AlIn₄GaSe₆ (Cm) by PET-OMAD-S+D3(BJ) (machine-learned potential) -> enthalpy of formation -0.47 eV atom⁻¹
MgSn₂Sb₂ (Cmc2₁) by r2SCAN+SOC (remark: doubtful: it includes the strain energy of another functional's geometry) -> enthalpy of formation -0.02 eV atom⁻¹